Calculated properties

| formula | case | method | intensity-weighted average harmonic wavenumber [cm^-1] |
|---|---|---|---|
| otherwise hydrogen-covered silicon (110) face | band of the bend of SiH bonded to three Si (2 modes per cell) at the reacting site before the step SbH3(g) → SbH2* + H* (at two bonded surface atoms (bare Si and bare Si)), A_cell = 1.3 nm² | rev-vdW-DF2 | 601 |